| Compound | Space group | Theory | Remark | ΔH_f [eV per atom] |
|---|---|---|---|---|
| TiWSe2 | P-3m1 | GGA-PBEsol | doubtful: it includes the strain energy of another functional's geometry | -0.33 |
| CsTlSn2Cl6 | P4/mmm | PET-OMat-S (machine-learned potential) | - | -1.39 |
| CuZn7C2 | P4/mmm | r²SCAN | doubtful: it includes the strain energy of another functional's geometry | 0.58 |
| Ag2NiSn | Pm | LDA | - | 0.07 |
| Ni2GaSb | Pmn21 | GGA-PBEsol | - | -0.29 |
| Ti4PdPt3Ge4 | P-43m | LDA | doubtful: it includes the strain energy of another functional's geometry | -0.84 |
| Mg4NSbCl2 | I-4m2 | AM05 | - | -0.86 |
| Al6C5 | C2/m | PBEsol+SOC | doubtful: it includes the strain energy of another functional's geometry | 0.25 |
| Ga3Ni2 | P-3m1 | MACE-MPA-0 (machine-learned potential) | - | -0.41 |
| CdZrF6 | R-3m | GGA-PBEsol | - | -2.68 |
| La2ScAlO6 | P4/mmm | optB86b-vdW | doubtful: it includes the strain energy of another functional's geometry | -3.59 |
| Li2Hf2MnF14 | C2/m | PBE+U | - | -3.46 |